Computed values

| crystal | system | functional | remark | quadrupole coupling C_Q of ¹⁷O [MHz] |
|---|---|---|---|---|
| In-Ga-Zn oxide (amorphous, 3:1:1 metal atomic ratio) | O atom (bonded to 4 In at 2.10 to 2.26 Å), defect-free, quenched sample 6 | r2SCAN with semicore states | such values missed their lab check; a learned potential made the glass | 1.95 |